Computed values

* In-Ga-Zn oxide (amorphous, 1:4:1 metal atomic ratio), Ga atom (bonded to 5 O; 3.96 Å from the defect) at an O vacancy holding two H (charge +2; as one H on metal and a hydroxyl; the missing O was bonded to 1 In, 1 Ga and 1 Zn; nearest metals Ga at 2.0 Å, In at 2.2 Å, Zn at 2.2 Å, Ga at 3.2 Å and Ga at 3.8 Å): HSE06 on r2SCAN geometries (remark: such values missed their lab check; a learned potential made the glass) ⁷¹Ga C_Q -14.4 MHz